First-principles data

PET-MAD-S 1.6 (machine-learned potential) gives NaTh3 (space group Pm-3m) a ΔE_mix vs. Fm-3m Th and Fm-3m Na of 265.9 meV per atom.